Computed values

formula	symmetry	system	functional	remark	result
Ca2Ir4InGe3	P-4m2	-	revTPSS	-	density of states within about 0.4 eV of the Fermi level 0.420 states/eV per atom
HfGeO4	C2/c	neutral O vacancy, 24-atom cell, from the pure elements	optB86b-vdW	doubtful: it includes the strain energy of another functional's geometry	formation energy 4.04 eV
CsVSe3	C2221	(110) surface, 12.9 Å film	r2SCAN	-	work function 3.95 eV
BaMnAs2O8	C2/m	-	r2SCAN	not the ground state	formation energy -1.94 eV per atom